DFT results

| Compound | Symmetry | System | Method | Electron effective mass [mₑ] |
|---|---|---|---|---|
| Ba1 Ca1 Hf2 O6 | Amm2 | on the lattice of CaPbHf2O6 | GGA-PBE | 0.56 |